{"formula": "amorphous InGaZnO4 quenched at 270 K/ps", "case": "H atom (of a hydroxyl; nearest O at 0.991 and 1.71 Å; its O has Zn at 1.94 Å (which has 4 O), Ga at 2.13 Å (5 O), In at 2.39 Å (6 O)) at interstitial H (charge -1; as a hydroxyl; nearest metals Zn at 2.1 Å, Ga at 2.3 Å, Ga at 2.5 Å, In at 2.9 Å and In at 3.2 Å)", "xc": "DFT-r2SCAN", "remark": "such values missed their lab check, which had only other elements; a learned potential made the glass; metals trap two of the electrons, and in HSE06 such forms are almost never as stable as charge +1; includes a lasting rearrangement of the glass", "NQCC C_Q for ²H [MHz]": 0.212, "asymmetry parameter of the nuclear quadrupole interaction": 0.12}